Computed values

amorphous HfO2 with 6.7 OH per nm², then modified (OH replaced by Br: 3.3 per nm²), recoil ejection of Hf from the surface, kick along the outward normal to the Hf atom, which has 5 Hf-O and 2 Hf-Br bonds to the surface and lies 3.55 Å below the highest atom, 1.19 nm² cell at 0 K by r2SCAN molecular dynamics (remark: not checked against measurements; may be off, as the trajectory didn't conserve energy well; it probably has to squeeze past another atom; a learned potential made the glass) -> minimum recoil energy for the Hf to leave as HfBrO(OH) 21.4 eV
(101) face of α-cristobalite SiO2 carrying 4.9 NH2 per nm², etch step (*O)3Si(OH) + H2O(g) + H2O(g) → (*O)2Si(OH)2 + *OH + H2O(g) (H2O breaking the Si-O back bond, with a second H2O as the proton's relay), 1.63 nm² surface cell by r2SCAN+rVV10 (remark: the surface is metastable, as it has a lower form) -> new Si-O bond length in the product 1.65 angstrom, new O-H bond length in the product 0.98 angstrom